DFT results

AlSb (#216), fully relaxed (111)[-1-12] shear deformation by HSE06 on r2SCAN geometries (remark: on a coarse k-mesh that may miss the band edges) => Eg at the highest stress reached with r2SCAN 0.00 eV
Pt2Si (#139), free-standing [100] nanowire (d = 0.45 nm), modeled as a periodic Pt2Si2 cell of 4 atoms by RPBE on rescaled r2SCAN geometries => calculated Eg 0.17 eV
ZnTe (#216), tensile loading in the [100] direction, uniaxial stress state by HSE06 on r2SCAN geometries (remark: past the first instability in r2SCAN; on a coarse k-mesh that may miss the band edges) => Eg at the highest stress reached with r2SCAN 0.00 eV
InAs (#216), tensile loading in the [221] direction, uniaxial stress state by r2SCAN (remark: on a k-mesh that may miss the band edges) => calculated band gap at 0% tensile strain 0.00 eV, calculated band gap at 1% tensile strain 0.00 eV, calculated band gap at 2.5% tensile strain 0.00 eV, calculated band gap at 5% tensile strain 0.00 eV, calculated band gap at 7.5% tensile strain 0.13 eV, calculated band gap at 10% tensile strain 0.17 eV